DFT results

Compound  Case  Theory  Remark  log10(reaction probability per collision from the gas) at 300 °C, site blocking by the layer ignored
Ru(acac)3* → Ru(CH₃C(O)CHC(CH₂)O)(acac)2* + H* on Ru(101̄5) with 8.9 H nm⁻² preadsorbed  1.69 nm² cell, acac: acetylacetonate  harmonic transition-state theory on RPBE//rev-vdW-DF2  may be too fast, as any rise to the separated fragments isn't counted  -20.1
the reaction (CH3)3CNH2* → CH3C(CH2)(CH3)NH2* + H* on Rh(111) precovered with 7.9 CO per nm²  1.01 nm² cell  harmonic transition-state theory on rev-vdW-DF2  this method missed its lab check on clean surfaces' barriers; any barrier to entering the layer is left out; may be too fast, as any rise to the separated fragments isn't counted  0.0